| compound | space group | system | method | remark | E_form [eV per atom] |
|---|---|---|---|---|---|
| ZnNi3S4 | P-43m | - | PBEsol | - | -0.3 |
| Al3As2N | #164 | - | PBEsol | - | -0.2 |
| Hf3S2Se6Zr | #156 | - | SOGGA11 | doubtful: it includes the strain energy of another functional's geometry | -1.4 |
| Cl4Cs2I2Sn | #139 | - | PBEsol | - | -1.4 |
| lanthanum diphosphide | #225 | - | rSCAN | - | -0.4 |
| BaCu2P2 | #139 | - | LDA | doubtful: it includes the strain energy of another functional's geometry | -0.6 |
| Al2Co3Ga2Mn | #99 | - | MACE-MPA-0 (machine-learned potential) | - | -0.4 |
| Pb2Ta | #70 | - | r2SCAN-L | doubtful: it includes the strain energy of another functional's geometry | 0.3 |
| ClLaO4Sb2 | #123 | - | PBEsol | - | -2.1 |
| CoNi12Pt3 | #123 | - | TM | doubtful: it includes the strain energy of another functional's geometry | 0.0 |
| MgS3TeZn3 | #156 | - | LDA | doubtful: it includes the strain energy of another functional's geometry | -0.8 |
| Br3In2Na | #15 | 56% unlike-species pairs, C2 ordering | SCAN | doubtful: it includes the strain energy of another functional's geometry | -1.1 |
| Li2MgS4Sn | #121 | - | HSE06 | - | -1.1 |
| YCuPbS3 | P21/m | - | SG4 | - | -1.1 |
| PbSSe | #127 | - | PBEsol | - | -0.3 |
| Al3Ca2GaSe8 | #6 | - | MACE-MPA-0 (machine-learned potential) | - | -1.2 |
| F4Gd3O2 | #139 | - | PBEsol | - | -3.7 |
| Ag3Ni2 | #139 | - | SevenNet-l3i5 (machine-learned potential) | - | 0.1 |
| PbGe3C2 | P3m1 | - | PBEsol | - | 0.8 |
| AlMg | #12 | - | HSE06 | doubtful: it includes the strain energy of another functional's geometry | 0.0 |
| Mg2Al2S2Se3 | P-3m1 | - | r2SCAN+D3(BJ) | - | -1.4 |
| AgCsO2 | #47 | - | MACE-MPA-0 (machine-learned potential) | - | -0.7 |
| LuSc2ZnN | P4/mmm | - | PBEsol | - | -1.0 |
| S5SeSn2W | #156 | - | vdW-DF3-opt2 | - | -0.5 |
| PbSe6Sn4Zn | #10 | - | PET-OMat-S (machine-learned potential) | - | -0.4 |
| Ac2HfN2S2 | #139 | - | r2SCAN | - | -2.2 |
| MgCd5Se3Te3 | Pm | - | r2SCAN | - | -0.7 |
| Al8Ir | #139 | - | r2SCAN | - | -0.2 |
| Mg3S2Se4Zn3 | #8 | - | PBEsol | - | -1.0 |
| CCaRu | #129 | - | HSE06 | doubtful: it includes the strain energy of another functional's geometry | 0.0 |
| AlF6Ga2 | #12 | - | PBEsol | - | -2.6 |
| VNi2S6 | C2/m | - | HSE06 | doubtful: it includes the strain energy of another functional's geometry | -0.5 |